gaseous InMe2(OtBu), name: (tert-butoxo)dimethylindium / G0W0@ωB97X-D3(BJ)//ωB97X-D3(BJ) (remark: not checked against measurements) / BE of occupied level 8 (levels counted from the highest, degeneracies grouped) 14.1 eV / BE of occupied level 9 (levels counted from the highest, degeneracies grouped) 15.1 eV / BE of occupied level 10 (levels counted from the highest, degeneracies grouped) 15.4 eV / BE of occupied level 11 (levels counted from the highest, degeneracies grouped) 17.8 eV / BE of occupied level 12 (levels counted from the highest, degeneracies grouped) 21.7 eV / BE of occupied level 13 (levels counted from the highest, degeneracies grouped) 22.1 eV